DFT results

harmonic transition-state theory on RPBE//rev-vdW-DF2 gives the reaction IrCp(CO)2* → Ir(CO)2* + (Cp)* on Ir(211) precovered with 7.7 NH per nm² (supercell area of 1.82 nm²) (remark: the barrier may be too high, as the path starts above the reactants' lowest state; may be too fast, as any rise to the separated fragments isn't counted) a log10 of the rate constant of the forward reaction in s⁻¹ at 200 °C of 6.8, a log10 of the rate constant of the forward reaction in s⁻¹ at 300 °C of 8.0, a log10 of the rate constant of the forward reaction in s⁻¹ at 400 °C of 8.9 and a log₁₀ of the reaction probability per gas-surface collision at 300 °C, without blocking by the layer of -10.0. harmonic transition-state theory on r2SCAN+rVV10//rev-vdW-DF2 gives Ru(C₂H₄)Cl(CO)₃* → RuCl(CO)₃* + C₂H₄* on Al/Ru-terminated RuAl(110) (remark: the same calculation in rev-vdW-DF2 missed its lab check on barriers; a ligand is bound by another atom than usual; no saddle was found on the path; the slab's lower magnetic state isn't used) a log10 of the rate constant of the forward reaction in s⁻¹ at 200 °C of 3.7, a log10 of the rate constant of the forward reaction in s⁻¹ at 300 °C of 6.1 and a log10 of the rate constant of the forward reaction in s⁻¹ at 400 °C of 7.8. harmonic transition-state theory on rev-vdW-DF2 predicts that the reaction AlH(N(CH3)3)* → Al(N(CH3)3)* + H* on Al/Cu-terminated θ-CuAl2(101) (remark: this method missed its lab check on barriers) has a log10 of the rate constant of the forward reaction in s⁻¹ at 200 °C of 10.4, a log10 of the rate constant of the forward reaction in s⁻¹ at 300 °C of 10.9, a log10 of the rate constant of the forward reaction in s⁻¹ at 400 °C of 11.2 and a log10 of the reverse rate constant in s⁻¹ at 300 °C, per site at unit coverages of 8.9. harmonic transition-state theory on optB88-vdW//rev-vdW-DF2 gives the reaction Mo(cyclo[CCHCHCHCH])(Cp)* → Mo(Cp)* + cyclo[CCHCHCHCH]* on Mo(321) (remark: the same calculation in rev-vdW-DF2 missed its lab check on barriers; an adsorbate's ring lies on the surface, and has nearly left its metal) a log10 of the rate constant of the forward reaction in s⁻¹ at 200 °C of 9.2, a log10 of the rate constant of the forward reaction in s⁻¹ at 300 °C of 9.9 and a log10 of the rate constant of the forward reaction in s⁻¹ at 400 °C of 10.3. harmonic transition-state theory on r2SCAN+rVV10//rev-vdW-DF2 gives the reaction Rh(EtCp)(chd)* + O* → Rh(cyclo[C(CHCH3)CHCHCHCH])(chd)* + OH* on Rh(211) precovered with 7.9 O per nm² (1.78 nm² cell, chd: 1,3-cyclohexadiene) (remark: the same calculation in rev-vdW-DF2 missed its lab check on clean surfaces' barriers; the layer rearranges into a higher form than its reference, and a lower one may exist; an adsorbate's ring lies on the surface, and has nearly left its metal; the slab's lower magnetic state isn't used; may be too fast, as any rise to the separated fragments isn't counted) a lg(k_f/s⁻¹) at 200 °C, site-normalised, unit coverages of -0.5, a lg(k_f/s⁻¹) at 300 °C, site-normalised, unit coverages of 2.0 and a lg(k_f/s⁻¹) at 400 °C, site-normalised, unit coverages of 3.7. harmonic transition-state theory on optB88-vdW//rev-vdW-DF2 predicts that the reaction Ru(C2H5)Cp(CO)2* → Ru(C2H5)(CO)2* + (Cp)* on Ru(0001) precovered with 7.5 CO per nm² (supercell area of 1.59 nm²) (remark: the same calculation in rev-vdW-DF2 missed its lab check on clean surfaces' barriers; DFT didn't follow the whole path; may be too fast, as any rise to the separated fragments isn't counted) has a log10 of the rate constant of the forward reaction in s⁻¹ at 200 °C of -5.4, a log10 of the rate constant of the forward reaction in s⁻¹ at 300 °C of -2.1, a log10 of the rate constant of the forward reaction in s⁻¹ at 400 °C of 0.2 and a log₁₀ of the reaction probability per gas-surface collision at 300 °C, without blocking by the layer of -2.3. harmonic transition-state theory on optB88-vdW//rev-vdW-DF2 predicts that dissociation of adsorbed MoOBr₃ into MoOBr₂* and Br* on Si-terminated Mo₅Si₃(110) (remark: the same calculation in rev-vdW-DF2 missed its lab check on barriers; the barrier may be too low, as DFT didn't follow the whole path) has a log10 of the rate constant of the forward reaction in s⁻¹ at 200 °C of 10.0, a log10 of the rate constant of the forward reaction in s⁻¹ at 300 °C of 10.4, a log10 of the rate constant of the forward reaction in s⁻¹ at 400 °C of 10.7 and a log10 of the reverse rate constant in s⁻¹ at 300 °C, per site at unit coverages of 3.2. harmonic transition-state theory on RPBE//rev-vdW-DF2 predicts that the dissociation of surface-bound SiCl₂N(C(CH₃)(NCH₃))(CH₃) into surface-bound SiClN(C(CH₃)(NCH₃))(CH₃) and Cl on Ni/Si-terminated NiSi(010) (axes b < a < c) has a log10 of the rate constant of the forward reaction in s⁻¹ at 200 °C of 11.0, a log10 of the rate constant of the forward reaction in s⁻¹ at 300 °C of 11.3, a log10 of the rate constant of the forward reaction in s⁻¹ at 400 °C of 11.5 and a log10 of the reverse rate constant in s⁻¹ at 300 °C, per site at unit coverages of 6.6. harmonic transition-state theory on optB88-vdW//rev-vdW-DF2 predicts that the reaction Al(CH3CH(CH2)CH3)3F* + IrF5* → Al(CH3CH(CH2)CH3)2F* + Ir(CH3CH(CH2)CH3)F5* on Al/Ir-terminated IrAl(110) (remark: the same calculation in rev-vdW-DF2 missed its lab check on barriers; a bond is so stretched that an adsorbate may be little more than its pieces; the barrier may be far too high, as the path may not begin at the reactant's lowest pose; the path may not begin at the reactant's pose; only an estimate, as no saddle converged) has a lg(k_f/s⁻¹) at 200 °C, site-normalised, unit coverages of 2.0, a lg(k_f/s⁻¹) at 300 °C, site-normalised, unit coverages of 3.8, a lg(k_f/s⁻¹) at 400 °C, site-normalised, unit coverages of 5.1 and a log10 of the reverse rate constant in s⁻¹ at 300 °C, per site at unit coverages of -1.2.